DFT results

According to r2SCAN+rVV10 shifted to the HSE06 gap, C15H16INO [P-1, triclinic] has a refractive index at long wavelengths of 1.99, an electronic permittivity of 3.94, a refractive index at 589 nm of 2.27, a birefringence at long wavelengths of 0.776, a birefringence at 589 nm of 1.297 and an onset of direct absorption at 1 per μm of 2.50 eV.